DFT results

The reaction O-TaCl4* + H2O → O-TaCl3(OH)* + HCl (co-reactant's ligand exchange; following O-H* + TaCl5 → O-TaCl4* + HCl; the grafted Ta is bonded to one O and one OH of the surface) on amorphous InGaZnO4 surface with an OH density of 6.9 nm⁻² (1.16 nm² cell) was studied in rev-vdW-DF2//r²SCAN+rVV10 (remark: r2SCAN+rVV10 missed its lab check on barriers; a higher saddle may lie on the way; one patch of a glass that a learned potential made; other bonds change too), where its Ea from the adsorbed state equals 1.10 eV and its overall kinetic barrier for reaction and desorption (largest cumulative climb between any state and a later one) equals 1.10 eV.

The reaction SiCl2(g) + H* → SiHCl2* (insertion in a surface bond) at a surface Si atom on Si(110)-H surface (1.25 nm² cell) was studied in transition-state theory on HSE06-D3(BJ)//r²SCAN+rVV10 (remark: not checked against measurements), where its log10 of the rate coefficient in s⁻¹ for crossing the barrier out of the adsorbed state at 800 °C equals 9.5 and its log10 of the rate coefficient in s⁻¹ for crossing the barrier out of the adsorbed state at 1000 °C equals 9.9.

A C atom (in C2H6N; bonded to 3 H and N; C-N 1.46 Å) of reacted SiMe2(NMe2)2 (split into C4H12NSi (on Hf and O) and C2H6N (on Hf)) on bare m-HfO2(-111) surface (coverage 0.76 per nm²) was studied in PBEsol ΔSCF on r²SCAN+rVV10 geometries (remark: not checked against measurements; other products may be lower), where its C 1s binding energy shift relative to C bonded to 3 H and one N in gas-phase SiMe2(NMe2)2 equals -0.83 eV.

Within transition-state theory on rev-vdW-DF2//r²SCAN+rVV10, bis(ethylcyclopentadienyl)ruthenium adsorbed on a full inhibitor layer of ethanethiol (bound by EtSH → C2H5S* + ½ H2; 6.3 per nm²), less one molecule per cell, on Ru(0001) (clean surface) (1.57 nm² cell, gas at 10 Pa) (remark: not checked against measurements; with estimated vibrations) is found to have a log10 of the equilibrium fractional coverage of the molecular (non-dissociated) precursor state at 250 °C, ignoring its reactions of -10.1.